First-principles data

Li₂TaNbO₆ in C2 by MACE-MPA-0 (machine-learned potential) → formation energy from the elements -2.71 eV atom⁻¹
Pb₂CGe in R3m, at the lattice parameters of Sn₂CGe by GGA-PBE → mean distance to the closest neighbouring atom 2.362 Å, average first-shell bond length around the Pb site 2.334 Å
SiGe2C in P-4m2 by optB88-vdW → electronic density of states near the Fermi level (within about 0.2 eV) 0.061 states/eV per atom
Ga₂B₂N₃P in P3m1 by rVV10 → calculated bandgap 0.00 eV
AlBN₂ in P4̄m2, biaxially strained by +1% in the (100) plane by GGA-PBE (remark: doubtful) → hole effective mass (harmonic mean over directions) 0.724 m_e
Al₃GaP₄ in Cm by GGA-PBEsol (remark: without LO-TO splitting) → ω_max(Γ) 434 cm⁻¹
Sn₃GeO₈ in Pmmm by SevenNet-0 (machine-learned potential) → average volume per atom 11.9 A^3/atom
W₂MoGeSi₅ in Cm, biaxially strained by +2% in the (100) plane by r²SCAN → largest Mo–ligand distance in the first coordination shell 2.679 Å, relative change in the (100) interplanar spacing -0.615 %